Simulation summary

* ordered NbSe0.75S1.25 in #8, Cm ordering, 58% unlike pairs: rev-vdW-DF2 (remark: doubtful: it includes the strain energy of another functional's geometry) ΔEf -1.06 eV atom⁻¹
* Co4IrRhSi2 in #115: GGA-PBEsol ΔEf -0.28 eV atom⁻¹
* ordered Cd0.4Zn0.6Se0.6Te0.4 in #160: r2SCAN meta-GGA ΔEf -0.66 eV atom⁻¹
* ZrW3CrN5 in #160: GGA-PBEsol (remark: doubtful: the cell's symmetry or starting geometry may have kept it from a lower structure) ΔEf -0.50 eV atom⁻¹
* ZrHfCu in #129: PET-OMat-S (machine-learned potential) ΔEf -0.15 eV atom⁻¹
* PtAg3 in I4/mmm: WC (remark: doubtful: it includes the strain energy of another functional's geometry) ΔEf 0.02 eV atom⁻¹
* Mg4PdCu2 in #166: r²SCAN+SOC (remark: doubtful: it includes the strain energy of another functional's geometry) ΔEf -0.22 eV atom⁻¹
* HfV2N in #129: r2SCAN meta-GGA ΔEf -0.97 eV atom⁻¹
* Nb2VC in #194: r²SCAN-L ΔEf -0.26 eV atom⁻¹
* IrCo4Ni3 in #156: vdW-DF (remark: doubtful: it includes the strain energy of another functional's geometry) ΔEf 0.07 eV atom⁻¹
* LaVMnP2 in #119: PET-OMat-S (machine-learned potential) ΔEf -0.97 eV atom⁻¹
* SnPt3Te8 in #164: r²SCAN+D3(BJ) ΔEf -0.37 eV atom⁻¹